formula	symmetry	system	theory	remark	result
BaO3Sn2	C2/c	-	r²SCAN	-	volume 21 Å³ per atom
V4W	R-3m	-	PET-OMat-S (machine-learned potential)	-	elastic constant C44 43.57 GPa; Poisson's ratio (Hill average) 0.423; longitudinal speed of sound in a polycrystal 4.998 km/s; transverse speed of sound in a polycrystal 1.828 km/s; elastic Debye temperature 256.5 K
Au3CuIn2Sn3	P3m1	-	vdW-DF-cx	-	density of states within about 0.4 eV of the Fermi level 0.353 states/eV per atom
LaNRhSi	P4/nmm	-	SevenNet-l3i5 (machine-learned potential)	-	volume 17 Å³ per atom
Lu5Si3	P63/mcm	-	MVS	-	density of states within about 0.4 eV of the Fermi level 0.401 states/eV per atom
SbBO3	-	Ti substituting for Sb in a sheet, 1 in 6	DFT-LDA	doubtful	ionization energy 3.8 eV
Br6Ge2Pb	C2/m	free-standing 2D crystal, 2-layer	mBEEF	-	ionization energy 7.1 eV
La2MgO6Si	I4/m	-	GGA-PBEsol	-	volume 11 Å³ per atom